compound  case  functional  remark  shortest H(adsorbate)-Ir(surface) bond length [Å]
SiH3(NEt2) adsorbed on Ir(111), with a quarter layer of O in fcc hollows (2×2)  adsorbed without dissociation, 0.98/nm²  rev-vdW-DF2  at best metastable, as a reacted form is lower in r2SCAN+rVV10  1.86